tetragonal BaTiSi$_2$O$_7$ (P4bm) | HSE06 | theoretical least direct gap: 5.27 eV
monoclinic Hf$_3$GeO$_8$ (P2/c) | r2SCAN | electronic permittivity by r2SCAN: 4.57
KAuS2 (C2/m), gap: HSE06, wavelength: 450, thickness: 500 | r2SCAN+rVV10 with independent particles and HSE06's gap, where absorption reaches 1 per μm (remark: by direct transitions alone, 1.11 eV above the indirect gap) | photon energy at which absorption reaches 1 per μm: 2.63 eV
trigonal K$_3$H (P-3m1) | r2SCAN+rVV10 | formation energy: -0.1 eV per atom
tetragonal ScSbO$_4$ (I4$_1$md) | r2SCAN | volume: 12 Å³ per atom
Ta2MoBC2 (Cmcm) | PBEsol | lowest plasma frequency of any direction: 3.09 eV | highest plasma frequency of any direction: 5.72 eV | root-mean-square Fermi velocity: 5.71 10⁵ m/s | resistivity times mean free path: 12.8 10⁻¹⁶ Ω m² | resistivity times mean free path, along the best axis: 10.4 10⁻¹⁶ Ω m² | resistivity times mean free path, along the worst axis: 23.9 10⁻¹⁶ Ω m²
orthorhombic BaY$_2$O$_4$ (Pnma) | r2SCAN, of the electrons alone, at long wavelengths | refractive index: 2.002 | birefringence: 0.029
tetragonal BiO$_2$ (P4$_2$/mnm) | r2SCAN | density: 8.70 g/cm³ | energy above competing phases: 96 meV/atom | cohesive energy: 3.66 eV/atom | states at Fermi level: 0.35 per eV per atom
cubic KB$_6$ (Pm-3m) | r2SCAN | highest zone-centre line's slope with pressure: 12.17 cm⁻¹ per GPa | highest zone-centre line's Grüneisen parameter: 1.39 | highest Raman-active line's slope with pressure: 12.17 cm⁻¹ per GPa | least Grüneisen parameter of a zone-centre line above 50 cm⁻¹: -0.11 | bulk modulus under hydrostatic pressure: 140 GPa | highest vibration at Γ, without the longitudinal shift: 1224 cm⁻¹
příbramite (CuSbSe2) (Pnma) | r2SCAN+D4 | density: 6.06 g/cm³ | energy above competing phases: 85 meV/atom
orthorhombic Zr$_2$PdN (Cmcm) | PBEsol | volume: 15 Å³ per atom
monoclinic ZrTe$_2$Se (P2$_1$/m) | r2SCAN+D4 | theoretical band gap: 0.0 eV